First-principles data

Formula	Symmetry	Functional	Calculated bandgap [eV]
AlB6Mg	Cmce	HSE06	1.07